Crystal; Case; Method; Remark; Result
a-InGaZnO (In:Ga:Zn = 1:1:2); "In atom (bonded to 5 O; to 6 O without the defect; 3.01 Å from the defect) at interstitial H (charge +1; as a hydroxyl; nearest metals Ga at 2.4 Å, Zn at 2.6 Å, Zn at 2.8 Å, Ga at 2.8 Å and In at 3.0 Å)"; DFT (r2SCAN); "such values missed their lab check, which had only other elements; a learned potential made the glass"; "indium-115 quadrupolar coupling C_Q 318 MHz; quadrupolar asymmetry parameter ηQ 0.33"
amorphous HfO2 with 6.7 F/nm²; ligand transfer F* + NbCl5 → Cl* + NbFCl4, which hands Cl to a top Hf atom (originally bonded to 5 F and 1 O), 1.19 nm^2 surface supercell; HSE06-D3(BJ)//r2SCAN+rVV10; "not checked against measurements; one patch of a glass that a learned potential made; the ligand ends on another atom; the surface is metastable, as it has a lower form"; "reaction energy ΔE = E(separated products) − E(separated reactants) -0.13 eV; desorption energy of the volatile product 0.88 eV"
unsupported (001) thin film of brookite-phase TiO2 with 6 cation layers; top and bottom surfaces each with 2 NH3 added per 50 Å², Miller indices of the 9.2 × 5.4 × 5.1 Å cell; r2SCAN+rVV10; -; reaction energy per NH3 taken up by the bare film (negative if exothermic) -1.273 eV
SiF4(ads) → SiF3(ads) + F(ads) on tetragonal MoSi2(112) (Si termination, Si precoverage 7.3 nm⁻²); cell cross-section 1.24 nm^2; RPBE//rev-vdW-DF2; "the surface itself rearranges; the layer rearranges into a lower form than its reference; the search may have missed a lower arrangement of the layer"; reverse barrier referenced to the products adsorbed separately 1.46 eV